a-Ta$_{2}$O$_{5}$ with a surface OH coverage of 4.7 per nm², reaction O-H* + Hf(NMe2)4 → O-Hf(NMe2)3* + HNMe2 (Hf(NMe2)4 = tetrakis(dimethylamido)hafnium) at a full inhibitor layer of (dimethylamino)trimethylsilane (bound by SiMe3(NMe2) + H* → SiC3H9* + C2H7N; 3.9 per nm²), supercell area 1.27 nm², p$_{gas}$ = 10 Pa / transition-state theory on HSE06-D3(BJ)//r²SCAN+rVV10 (remark: not checked against measurements; from a constrained structure, not a true saddle; one patch of a glass that a learned potential made; the slab has a lower form; with estimated vibrations) / log10 of the rate constant of the reaction from the adsorbed state in s⁻¹ (250 °C) -45.9